Computed values

crystal & system & functional & result \\
\hline
the transition state of the gas-phase abstraction Mo((CH3)3CN)2Cl2 + SiCl3 → Mo((CH3)3CN)2Cl + SiCl4 & doublet path & ωB97X-D3(BJ) & absolute value of the imaginary frequency 35 cm-1; r(Mo–Si) for the extra bond linking the two reactants 2.78 Å; Mo–Si Mayer BO (additional inter-reactant bond) 0.43; Σq_Hirshfeld (atoms of reactant 1) 0.05 e; net spin population on the first reactant fragment 0.54 \\
transition state of the gas-phase ligand exchange TiCpCl3 + Al(CH3)3 → Ti(CH3)Cl3 + Al(CH3)2Cp & reaction step 2 of 2 on the singlet potential energy surface & ωB97X-D3(BJ) & absolute value of the imaginary frequency 60 cm-1; Σq_Hirshfeld (atoms of reactant 1) -0.11 e \\
first transition state in the aqueous cleavage of the Ti-N bond of TiF3-NH2 (a cluster model of the oxidised surface of a nitride of Ti) by HF with H3O⁺ & 3 further explicit waters, etchant at 1 mol/L, its parts already together, a path on which the metal first binds the new group; at this point: Ti-F forms and H transfer & B3LYP-D4/C-PCM & absolute value of the imaginary frequency 101 cm-1; interatomic distance r(Ti-F) for the developing bond 2.540 Å \\
transition state for the gas-phase ligand-exchange reaction CrO$_{2}$Cl$_{2}$ + SiH(CH$_{3}$)$_{3}$ → CrH(O)$_{2}$Cl + SiCl(CH$_{3}$)$_{3}$ & singlet pathway & ωB97X-D3(BJ) & absolute value of the imaginary frequency 170 cm-1; r(Cr–Si) for the extra bond linking the two reactants 3.00 Å; Cr–Si Mayer BO (additional inter-reactant bond) 0.19; Σq_Hirshfeld (atoms of reactant 1) -0.23 e \\